According to r²SCAN+rVV10//rev-vdW-DF2, the elementary step SiH2I2* → SiHI2* + H* on CoSi(100) (Co/Si termination, I precoverage 5.1 nm⁻²) (slab cell with a surface area of 1.17 nm²) (remark: the same calculation in rev-vdW-DF2 missed its lab check on clean surfaces' barriers; the layer rearranges into a higher form than its reference, and a lower one may exist; the search may have missed a lower arrangement of the layer; the slab's lower magnetic state isn't used; it binds differently on the clean surface; the clean surface's value is doubtful) has a transition-state energy relative to that on the clean surface, both referenced to the gas phase of 1.92 eV.

At the HSE06 level, a complex of substitutional titanium on the silicon site and interstitial nitrogen in 4H-carborundum (4H polytype, charge +2, spin 1/2, on the quasi-cubic site of Si, about Cs symmetry, nucleus: Si with 4 C at 1.84 to 1.90 Å, 2.69 Å from the atom with the most spin, mean of 2 alike) (remark: the isotropic part lacks core polarization) shows a ²⁹Si Fermi contact term of -57.6 MHz and a ²⁹Si dipolar hyperfine coupling T (A∥ = a_iso + 2T) of -14.1 MHz.

According to r2SCAN, substitutional iron on the silicon site in sinoite (disilicon dinitride oxide) (overall spin moment 5 μB when the defect charge is -1, 4 μB when it is -2) has a mass-weighted displacement ΔQ between charge states -1 and -2 of 1.43 amu^½ Å and a largest single-atom relaxation between charge states -1 and -2 of 0.19 angstrom.

According to LC-ωPBE-D3(BJ)/SMD//B3LYP-D4, the aqueous-phase reaction in which the HO2⁻ anion oxidizes the Si-H bond of a SiH(SiH3)2-H cluster used to model silicon (stepwise oxidative pathway, 1 M etchant, 4 added explicit waters) (remark: this method missed its lab check; the change with temperature is unreliable) has a per-bond log10 TST rate (rate in s⁻¹) for 1 M etchant at T = 80 °C of -4.1.